Computed values

Q: What does HSE06 give for tetragonal iron nickel arsenide (FeNi5As) [P4/mmm] (P = 2.5 GPa)?
A: The DOS near E_F (about ±0.2 eV) is 0.169 states/eV per atom, the spin polarization near the Fermi level is -1.29 % and the maximum site-projected spin moment is 3.563 Bohr magnetons.

Task: estimate the HSE06 result for tetragonal cesium potassium indium bromide (CsK2InBr4) [I4/mmm] (P = 4 GPa).
Answer: lattice parameter along the a axis 6.482 Å, lattice parameter c 12.91 Å, density 3.952 g/cm^3, mean distance to the closest neighbouring atom 3.180 Å, shortest K nearest-neighbour distance 3.228 Å and maximum first-shell K–neighbour separation r_max 3.244 Å

Task: estimate the HSE06 result for tetragonal potassium copper gold chloride (K2CuAuCl6) [I4/mmm] (biaxial ε_∥ = +1%, (001) plane).
Answer: V/N 27.9 Å^3/atom

Q: What does GGA-PBEsol give for FeCo4Ni8 [C2/m] (at 6 GPa)?
A: The DOS near E_F (about ±0.4 eV) is 1.121 states/eV per atom, the spin polarization near the Fermi level is -59.90 % and the maximum site-projected spin moment is 2.602 Bohr magnetons.

Q: What does GGA-PBEsol give for cubic intermetallic Ta7Ru [Im-3m]?
A: The calculated bandgap energy is 0.00 eV.

Q: What does PET-OMat-S (machine-learned potential) give for GaSb4P2As3 [R3m] (remark: without LO-TO splitting)?
A: The top zone-centre optical mode is 337 cm^-1.

Q: What does GGA-PBEsol give for orthorhombic silver aluminium telluride (AgAlTe2) [Amm2]?
A: The formation energy from the elements is -0.20 eV per atom.

Q: What does GGA-PBEsol give for NbCo2 [P63/mmc] (-1% uniaxial strain along [0001])?
A: The DOS near E_F (about ±0.4 eV) is 1.439 states/eV per atom, the spin polarization near the Fermi level is -6.44 %, the maximum site-projected spin moment is 0.659 Bohr magnetons, the strain energy E_s is 1.155 meV atom⁻¹ and the uniaxial stress (+ tensile, − compressive) is -3.470 GPa.

Q: What does r²SCAN give for monoclinic ordered LaMg2.5Zn1.5 [C2] (lattice parameters set to La2Zn3Ag5 values)?
A: The mean distance to the closest neighbouring atom is 2.673 Å and the average Mg-site bond length (first coordination sphere) is 2.722 Å.

Q: What does WC give for rhombohedral gold aluminum carbide (Au2Al2C3) [R3m] (remark: doubtful: it includes the strain energy of another functional's geometry)?
A: The formation energy from the elements is 0.82 eV per atom.

Task: estimate the MS-B86bl result for monoclinic scandium manganese titanium silicide (ScMnTiSi2) [C2/m].
Answer: DOS near E_F (about ±0.2 eV) 0.728 states/eV per atom

Q: What does LDA give for orthorhombic Co2MgAsP [Fmm2] (I4mm-type ordering)?
A: The DOS near E_F (about ±0.4 eV) is 0.627 states/eV per atom.